Crystal  Space group  Case  Method  Surface energy σ [J/m^2]
CuS2  Pnma  (100) surface  r2SCAN+rVV10  0.4
FeBeSi (110) surface  Pnma, #62  spin-restricted  DFT-r2SCAN  2.7
antiperovskite Ni$_{3}$InN (111) surface  -  spin-restricted  DFT-r2SCAN  1.5
H-phase Ti$_{2}$AlC (10$\bar{1}$0) surface  -  -  DFT-r2SCAN  2.1
Mn$_{2}$Ir$_{3}$Al$_{2}$ (107) surface  I4/mmm, #139  -  DFT-r2SCAN  2.1
MnCu2  Cmme  (010) surface  DFT-r2SCAN  1.7
Ag$_{2}$CrCO$_{2}$F$_{6}$ (011) surface  P$\bar{1}$, #2  -  DFT-r2SCAN  0.1
CrMo$_{2}$F$_{9}$ (001) surface  Cmcm, #63  -  r2SCAN+U  0.8
Ta2B2C  P-6m2  (20-23) surface  DFT-r2SCAN  3.2
MgCu$_{4}$Sn (210) surface  F$\bar{4}$3m, #216  -  DFT-r2SCAN  1.4
ordered Hf$_{0.5}$Ti$_{0.5}$Mn$_{2}$ (12$\bar{3}$2) surface  R3m, #160  -  DFT-r2SCAN  2.1
orthorhombic CdSrCs4Te4 (110) surface  I222  -  r2SCAN+rVV10  0.2